SOGGA11 predicts that monoclinic Ru5NiPt2 (C2/m) (remark: doubtful: it includes the strain energy of another functional's geometry) has a mixing enthalpy with respect to C2/m Ru5Pt3 and C2/m Ru5Ni3 of 0.626 meV per atom.